Computed values

DFT-PBEsol run on MoTaW₂Se₈, ultrathin sheet finished: mixing energy relative to isostructural WMoSe₄ and WTaSe₄ sheets = 6.904 meV atom⁻¹